Crystal	Method	Remark	Thermochemical threshold energy at 0 K [eV]
dissociative (e,2e) reaction of gas-phase CoClBr leading to neutral CoBr and the Cl⁺ ion	ωB97M-V//ωB97X-D3(BJ)	not checked against measurements	17.08
gas-phase dissociative electron attachment e⁻ + GeMe3(NCO) → GeMe2(NCO)⁻ + CH3	ωB97M-V//ωB97X-D3(BJ)	not checked against measurements	1.31
ScBr⁻ + O dissociation channel of electron attachment to an isolated ScOBr molecule	r2SCAN-D4//ωB97X-D3(BJ)	not checked against measurements	6.22
EI fragmentation pathway HfH + e⁻ → Hf⁺ + H + 2e⁻ (gas phase)	B2GP-PLYP-D3(BJ)//ωB97X-D3(BJ)	not checked against measurements; includes a large, rough spin-orbit shift; an atom's spin-orbit lowering may be too small	9.14